DFT results

Crystal; Space group; Case; Theory; Remark; Density of states within about 0.4 eV of the Fermi level [states/eV per atom]
AlB4N4P; R3m; Si substituting for B (site 4 of 4), 1 in 16; GGA-PBE; -; 0.082
Cs2 F6 Nb1; P-3m1; -; GGA-PBE; doubtful; 0.586
Hf1 N2 Ti1; P4/mmm; neutral N-site vacancy (next to 4 Hf and 2 Ti), periodic cell with 32 atoms; GGA-PBE; -; 0.428
AuCu3-type YIn3; -; neutral Y on the In site, periodic cell with 32 atoms; GGA-PBE; -; 0.465
Co3 Ni2 Si10; C2/m; neutral Si-site vacancy (site 1 of 5), periodic cell with 45 atoms; r²SCAN; -; 0.236
Hf1 N3 Zr2; P-3m1; -; TPSS; -; 0.300
Pt2 Sn3; P63/mmc; neutral Sn-site vacancy (6-fold site), periodic cell with 30 atoms; GGA-PBE; doubtful; 0.378
A15 niobium stannide; Pm-3n; Zn atom occupying a Sn lattice site, 12.5% Zn doping; r²SCAN; -; 1.119
Nb2CAs MAX phase; -; -; GGA-PBE; -; 0.345
As2 Ni4 Ti1; P42/mnm; -; LAK; -; 0.752
AlB3P2Sb2; Cmm2; -; GGA-PBEsol; -; 0.078
Y2AlSi2; C2/m; neutral Y vacancy, under +1.5% of biaxial strain in the (001) plane, 35-atom cell; DFT-LDA; -; 0.503